Computed values

Calculations on NiGe3Se2Te2 (Cm) (on the lattice of SnGe3Se2Te2) with GGA-PBEsol yield a lowest optical phonon at the zone centre (negative if imaginary) of 32.62 cm⁻¹.